[r2SCAN+rVV10] bare amorphous Al2O3, bis(ethylcyclopentadienyl)ruthenium adsorbed on a full inhibitor layer of aniline (bound by aniline → C6H6N* + H*; 2.7 per nm²), 1.11 nm² cell (remark: one patch of a glass that a learned potential made): shortest distance from the molecule's H to the surface's Al = 2.79 Å, height of the precursor's Ru above the undisturbed layer's top heavy atom = -1.1 Å, net Bader charge of the adsorbed molecule = -0.03 e
[RPBE//r2SCAN+rVV10] clean distorted cubic-phase TaN(100), reaction Mo(C6H6)2 → Mo(C6H6)* + C6H6*, 1.54 nm² supercell (remark: r2SCAN+rVV10 missed its lab check on barriers; a structure isn't fully relaxed; from a constrained structure, not a true saddle; its electronic state is in doubt; the ideal slab's distortion is peculiar to this cell): transition-state energy (relative to the separated reactants) = 0.90 eV